Computed values

## a-Ta2O5 (4.7 OH/nm²), bis(ethylcyclopentadienyl)ruthenium adsorbed on a full inhibitor layer of butanethiol (bound by BuSH + OH* → C4H9S* + H2O; 3.1 per nm²), less one molecule per cell,, 1.27 nm² cell
transition-state theory on ωB97M-V//r2SCAN+rVV10 results
remark: not checked against measurements; one patch of a glass that a learned potential made; the slab has a lower form; with estimated vibrations
Arrhenius activation energy of molecular desorption (250 °C): 1.45 eV
log10 of the rate constant of molecular desorption in s⁻¹ (150 °C): 1.0
log10 of the rate constant of molecular desorption in s⁻¹ (250 °C): 4.3
log10 of the rate constant of molecular desorption in s⁻¹ (350 °C): 6.5

## W (110), bare, (cyclopentadienyl)tris(dimethylamido)hafnium adsorbed on a full inhibitor layer of 1,3-dimethylimidazol-2-ylidene (bound by IMe → C5H7N2* + ½ H2; 3.4 per nm²), 1.48 nm² cell
transition-state theory on r2SCAN+rVV10 results
remark: not checked against measurements; with estimated vibrations
Arrhenius activation energy of molecular desorption (250 °C): 0.72 eV
log10 of the prefactor of molecular desorption in s⁻¹ (250 °C): 19.1
log10 of the rate constant of molecular desorption in s⁻¹ (150 °C): 10.5
log10 of the rate constant of molecular desorption in s⁻¹ (250 °C): 12.1

## bare Ru(0001), (1,3-cyclohexadiene)(p-cymene)ruthenium adsorbed on a full inhibitor layer of acetylacetone (enol) (bound by Hacac → C5H7O2* + ½ H2; 2.5 per nm²), less one molecule per cell,, 1.57 nm² cell
transition-state theory on rev-vdW-DF2//r2SCAN+rVV10 results
remark: not checked against measurements; with estimated vibrations
Arrhenius activation energy of molecular desorption (250 °C): 0.76 eV
log10 of the rate constant of molecular desorption in s⁻¹ (150 °C): 9.8
log10 of the rate constant of molecular desorption in s⁻¹ (250 °C): 11.6
log10 of the rate constant of molecular desorption in s⁻¹ (350 °C): 12.8

## hydroxylated m-ZrO2(-111) surface (4.5 bridging OH/nm²), H2O adsorbed on a full inhibitor layer of butylphosphonic acid (bound by BuPO3H2 + OH* → PC4H10O3* + H2O; 4.5 per nm²), 1.33 nm² cell
transition-state theory on rev-vdW-DF2//r2SCAN+rVV10 results
remark: r2SCAN+rVV10 missed its lab check on layers' densities and losses; the reference surface relaxed to a lower form
Arrhenius activation energy of molecular desorption (250 °C): 0.25 eV
log10 of the rate constant of molecular desorption in s⁻¹ (150 °C): 11.9
log10 of the rate constant of molecular desorption in s⁻¹ (250 °C): 12.5
log10 of the rate constant of molecular desorption in s⁻¹ (350 °C): 12.9
log10 of the rate constant of molecular desorption in s⁻¹ (450 °C): 13.1

## Cu native-oxide surrogate, Cu2O(100) with 5.6 bridging OH per square nanometer, WCl5 adsorbed, 1.43 nm² cell
transition-state theory on optB88-vdW//r2SCAN+rVV10 results
remark: not checked against measurements; a lower, reacted state exists; an electron probably moves on adsorption; includes a rearrangement of the surface
Arrhenius activation energy of molecular desorption (250 °C): 1.67 eV
log10 of the rate constant of molecular desorption in s⁻¹ (150 °C): -2.3
log10 of the rate constant of molecular desorption in s⁻¹ (250 °C): 1.5
log10 of the rate constant of molecular desorption in s⁻¹ (350 °C): 4.1
log10 of the rate constant of molecular desorption in s⁻¹ (450 °C): 5.9

## a-HfO2 (6.7 OH/nm²), pentanenitrile adsorbed, 1.19 nm² cell
transition-state theory on ωB97M-V//r2SCAN+rVV10 results
remark: not checked against measurements; one patch of a glass that a learned potential made
Arrhenius activation energy of molecular desorption (250 °C): 1.12 eV
log10 of the rate constant of molecular desorption in s⁻¹ (150 °C): 4.4
log10 of the rate constant of molecular desorption in s⁻¹ (250 °C): 7.0
log10 of the rate constant of molecular desorption in s⁻¹ (350 °C): 8.7
log10 of the rate constant of molecular desorption in s⁻¹ (450 °C): 9.9

## a-SiO2 (4.1 OH/nm²), HfCl4 adsorbed on a full inhibitor layer of tris(dimethylamino)(methyl)silane (bound by SiMe(NMe2)3 + H* → SiC5H15N2* + C2H7N; 1.4 per nm²), less one molecule per cell,, 1.45 nm² cell
transition-state theory on rev-vdW-DF2//r2SCAN+rVV10 results
remark: not checked against measurements; one patch of a glass that a learned potential made; the slab has a lower form; with estimated vibrations
Arrhenius activation energy of molecular desorption (250 °C): 1.19 eV
log10 of the rate constant of molecular desorption in s⁻¹ (150 °C): 3.9
log10 of the rate constant of molecular desorption in s⁻¹ (250 °C): 6.6
log10 of the rate constant of molecular desorption in s⁻¹ (350 °C): 8.4

## amorphous Si3N4 surface with 4.3 NH2 nm⁻² and 4.3 NH nm⁻², butanoic acid adsorbed, 1.16 nm² cell
transition-state theory on ωB97M-V//r2SCAN+rVV10 results
remark: not checked against measurements; one patch of a glass that a learned potential made; the slab has a lower form
Arrhenius activation energy of molecular desorption (250 °C): 1.01 eV
log10 of the rate constant of molecular desorption in s⁻¹ (150 °C): 6.1
log10 of the rate constant of molecular desorption in s⁻¹ (250 °C): 8.5
log10 of the rate constant of molecular desorption in s⁻¹ (350 °C): 10.0
log10 of the rate constant of molecular desorption in s⁻¹ (450 °C): 11.1